DFT results

With transition-state theory on HSE06-D3(BJ)//r²SCAN+rVV10, we obtain for the reaction O-H* + Mo(cht)(CO)3 → O-Mo(CO)3(cht·H)* (Mo(cht)(CO)3 = tricarbonyl(cycloheptatriene)molybdenum) on amorphous HfO2 with 6.7 OH per nm² (1.19 nm² cell, gas at 10 Pa) (remark: r2SCAN+rVV10 missed its lab check on sticking probabilities; a higher saddle may lie on the way; a lower path may exist; one patch of a glass that a learned potential made; the product can fall back, so it assumes a further step that takes 1 s; with estimated vibrations) a log10 of the net turnover frequency in s⁻¹ at 150 °C, neglecting competing reactions of -9.7, a log10 of the net turnover frequency in s⁻¹ at 250 °C, neglecting competing reactions of -9.4, a log10 of the net turnover frequency in s⁻¹ at 350 °C, neglecting competing reactions of -10.5 and a log10 of the net turnover frequency in s⁻¹ at 450 °C, neglecting competing reactions of -11.2.
With transition-state theory on r²SCAN+rVV10, we obtain for the reaction [C9H15N2]* + Hf(NMe2)4 → NMe2* + [C9H15N2]Hf(NMe2)3* (Hf(NMe2)4 = tetrakis(dimethylamido)hafnium) at a full inhibitor layer of 1,3-diisopropylimidazol-2-ylidene (bound by IiPr → C9H15N2* + ½ H2; 1.9 per nm²) on clean (0001) facet of Ru (in-plane cell area 1.57 nm², pressure of the gas 10 Pa) (remark: not checked against measurements; from a constrained structure, not a true saddle; the final products' energy is unknown; with estimated vibrations) a log10 of the net turnover frequency in s⁻¹ at 150 °C, neglecting competing reactions of -46.1, a log10 of the net turnover frequency in s⁻¹ at 250 °C, neglecting competing reactions of -38.6 and a log10 of the net turnover frequency in s⁻¹ at 350 °C, neglecting competing reactions of -33.4.